DFT results

As$_{2}$In$_{4}$NP (R3m); r²SCAN+D4; density of states within about 0.2 eV of the Fermi level 0.072 states/eV per atom
CCr$_{2}$Mn$_{2}$ (P4/mmm); WC; density of states within about 0.2 eV of the Fermi level 1.142 states/eV per atom
ordered Ta$_{0.5}$Nb$_{0.5}$Se$_{4}$ (P422); rSCAN; density of states within about 0.2 eV of the Fermi level 0.244 states/eV per atom
NbWS3Te (P3m1), +1.6% biaxial strain in the (0001) plane, other dimensions held; PBE+D3(BJ); density of states within about 0.2 eV of the Fermi level 0.477 states/eV per atom; energy relative to the unstrained cell 6.857 meV/atom; mean in-plane stress, positive in tension 3.583 GPa
NiAl2 (Cmcm); GGA-PBEsol; density of states within about 0.2 eV of the Fermi level 0.421 states/eV per atom; Drude plasma energy (mean over directions) 5.868 eV; resistivity times mean free path, ρλ (mean over directions) 9.872 10⁻¹⁶ Ω m²
CoAl (Cm); r2SCAN meta-GGA; density of states within about 0.2 eV of the Fermi level 0.585 states/eV per atom; spin polarisation near the Fermi level -35.22 %; largest spin moment on one atom 1.323 μB
NiPd$_{2}$Si$_{6}$ (I4/mmm); r2SCAN meta-GGA; density of states within about 0.2 eV of the Fermi level 0.293 states/eV per atom
NbS$_{4}$W (Cm); optB86b-vdW; density of states within about 0.2 eV of the Fermi level 0.455 states/eV per atom